- B2 AlCo: AM05 density of states within about 0.2 eV of the Fermi level 0.451 states/eV per atom, mean Fermi velocity 3.107 10⁵ m/s
- Zr-Pb compound ZrPb (Pnma): WC density of states within about 0.2 eV of the Fermi level 0.338 states/eV per atom
- Mo (Im$\bar{3}$m): DFT-PBE density of states within about 0.2 eV of the Fermi level 0.635 states/eV per atom, mean Fermi velocity 7.661 10⁵ m/s
- scandium ruthenium phosphide ScRuP (P$\bar{6}$2m), (0001) biaxial strain, ε$_∥$ = +2%, ε$_⊥$ = 0: DFT-PBE density of states within about 0.2 eV of the Fermi level 0.347 states/eV per atom, energy relative to the unstrained cell 14.34 meV/atom, mean in-plane stress, positive in tension 7.550 GPa
- lanthanum ruthenium silicide LaRuSi (P4/nmm): DFT-PBE density of states within about 0.2 eV of the Fermi level 0.710 states/eV per atom
- Hf-Zn compound Hf$_3$Zn (Pmm2): DFT-PBE density of states within about 0.2 eV of the Fermi level 0.919 states/eV per atom, mean Fermi velocity 2.081 10⁵ m/s
- hafnium zirconium carbide HfZr$_3$C$_4$ (Pm$\bar{3}$m), -2.4% biaxial strain parallel to (110): DFT-PBEsol density of states within about 0.2 eV of the Fermi level 0.146 states/eV per atom, energy relative to the unstrained cell 25.10 meV/atom, mean in-plane stress, positive in tension -13.76 GPa
- strontium calcium ruthenium oxide SrCaRu$_2$O$_6$ (Amm2): DFT-PBEsol density of states within about 0.2 eV of the Fermi level 0.640 states/eV per atom
- HfWCSi (R3m): DFT (LDA) density of states within about 0.2 eV of the Fermi level 0.416 states/eV per atom, mean Fermi velocity 3.854 10⁵ m/s
- CdPtGe2O4 (Cm): r2SCAN+rVV10 density of states within about 0.2 eV of the Fermi level 0.225 states/eV per atom
- Ir-Al compound IrAl$_2$ (P4/mmm): RPBE density of states within about 0.2 eV of the Fermi level 0.314 states/eV per atom, mean Fermi velocity 8.608 10⁵ m/s
- TaWMo2 (P2/m): revPBE density of states within about 0.2 eV of the Fermi level 0.415 states/eV per atom, mean Fermi velocity 7.254 10⁵ m/s